Calculated properties

4H-polytype SiC(0001) with a full layer of H, one on each top Si atom, recoil ejection of C from the surface, 19.69 eV recoil of an C lying 2.10 Å below the topmost atom (4 C-Si bonds to the surface) at 25° to the outward normal, random open azimuth, 0.98 nm² supercell, 0 K, one trajectory / r2SCAN molecular dynamics / instantaneous Ek of C in the surface-normal direction at 3.64 fs: 13.87 eV / instantaneous Ek of C in the surface-normal direction at 7.17 fs: 11.56 eV / instantaneous Ek of C in the surface-normal direction at 10.47 fs: 9.60 eV / instantaneous Ek of C in the surface-normal direction at 14.91 fs: 6.98 eV / instantaneous Ek of C in the surface-normal direction at 20.56 fs: 4.52 eV / instantaneous Ek of C in the surface-normal direction at 26.66 fs: 2.81 eV